compound  space group  system  method  remark  result
rock-salt PbTe  Fm-3m  -  r²SCAN+rVV10  -  average on-site force constant of Pb 41 N/m; average on-site force constant of Te 56 N/m
I₁₂MnTb₇  R3̄, No. 148  -  r²SCAN+rVV10  -  Tb RMS displacement per axis at 0 K 0.037 angstrom; Mn RMS displacement per axis at 0 K 0.043 angstrom; I RMS displacement per axis at 0 K 0.046 angstrom
As₃Mg₂PSn₂  C2, No. 5  temperature: 300 K  r²SCAN+rVV10  -  grain-interior phonon thermal conductivity parallel to a at 100 nm grain size 4.7 W m-1 K-1; intragranular κ_lat along the b axis (grain size 100 nm) 4.5 W m-1 K-1; lattice thermal conductivity κL of an individual 100 nm crystallite along the c axis 4.6 W m-1 K-1
Ba₃Mn₂O₉Zr  P6₃/mmc, No. 194  temperature: 300 K  r²SCAN+U  -  third- to second-order force ratio F3/F2 in percent at classical thermal displacements 13; percentage contribution of four-phonon processes to the scattering of heat-carrying phonons 5; coherence contribution to lattice thermal conductivity in percent 8
Co₃N  P6₃22, No. 182  -  r2SCAN  -  average linear thermal expansion coefficient at 100 K 5.0 ppm/K; average linear thermal expansion coefficient at 200 K 8.3 ppm/K; average linear thermal expansion coefficient at 300 K 9.6 ppm/K; average linear thermal expansion coefficient at 400 K 10.2 ppm/K; average linear thermal expansion coefficient at 500 K 10.4 ppm/K; average linear thermal expansion coefficient at 700 K 10.6 ppm/K
LaTeF  P-6m2  -  r2SCAN  -  largest thickness-shear coupling k² 1.5 %; maximum effective transverse piezoelectric stress constant of a clamped thin film 0.41 C/m²; largest energy harvesting figure of merit e31,f²/ε 1.2 GPa
IrO₆ScTi  P3̄1c, No. 163  -  PBEsol+U  -  static relative permittivity 38.9
Na₂HPO₄·H₂O  P1̄, No. 2  holes  r²SCAN+SOC  The holes are so heavy that they may hop rather than move in bands, which the calculation assumes  Seebeck coefficient α for a doping density of 1e+18/cm³ at 900 K 868 μV/K; Seebeck coefficient α for a doping density of 1e+19/cm³ at 900 K 670 μV/K; Seebeck coefficient α for a doping density of 1e+20/cm³ at 900 K 471 μV/K; Seebeck coefficient α for a doping density of 1e+21/cm³ at 900 K 272 μV/K
IrSSi  P2₁/c, No. 14  temperature: 600 K  r2SCAN  -  third- to second-order force ratio F3/F2 in percent at classical thermal displacements 17; percentage contribution of four-phonon processes to the scattering of heat-carrying phonons 5; coherence contribution to lattice thermal conductivity in percent 1
BaBOF3  P21/c  electrons  r²SCAN+SOC  -  Seebeck coefficient α for a doping density of 1e+18/cm³ at 300 K -414 μV/K; Seebeck coefficient α for a doping density of 1e+19/cm³ at 300 K -223 μV/K; Seebeck coefficient α for a doping density of 1e+20/cm³ at 300 K -79 μV/K; Seebeck coefficient α for a doping density of 1e+21/cm³ at 300 K -51 μV/K
BeSe₂Zn  P4̄m2, No. 115  -  r2SCAN  signs depend on the cell's orientation  Pockels tensor component r51 1.00 pm/V; Pockels tensor component r13 0.71 pm/V
rhombohedral CoF₆Zr  -  -  r²SCAN+U  -  phonon free energy Fph(50 K) 49 meV atom⁻¹; phonon free energy Fph(100 K) 47 meV atom⁻¹; phonon free energy Fph(200 K) 33 meV atom⁻¹; phonon free energy Fph(298 K) 10 meV atom⁻¹; phonon free energy Fph(600 K) -99 meV atom⁻¹; phonon free energy Fph(1000 K) -301 meV atom⁻¹